Q: What does MACE-MPA-0 (machine-learned potential) give for Zn4TeSe3 [Cm]?
A: The ΔEf is -0.55 eV atom⁻¹.

Task: estimate the rSCAN result for SrAuAl₃ [#107] (remark: doubtful: it includes the strain energy of another functional's geometry).
Answer: ΔEf -0.55 eV atom⁻¹

Task: estimate the MACE-MPA-0 (machine-learned potential) result for ordered Ta₀.₂₅Nb₀.₇₅AsO [#8].
Answer: ΔEf -1.19 eV atom⁻¹

Q: What does PBEsol give for CsInSe [#63]?
A: The ΔEf is -0.79 eV atom⁻¹.

Q: What does rMS-RPBEl give for Y₃In₂Al [#123]?
A: The ΔEf is -0.51 eV atom⁻¹.

Task: estimate the HSE06 result for Na₂CuPS₄ [#82] (remark: doubtful: it includes the strain energy of another functional's geometry).
Answer: ΔEf -0.77 eV atom⁻¹

Q: What does RPA@r²SCAN give for PbZn3O4 [P-4m2]?
A: The ΔEf is -1.46 eV atom⁻¹.

Task: estimate the LDA result for Ca₂Fe₂OS₂F₂ [#139] (remark: doubtful: it includes the strain energy of another functional's geometry).
Answer: ΔEf -2.19 eV atom⁻¹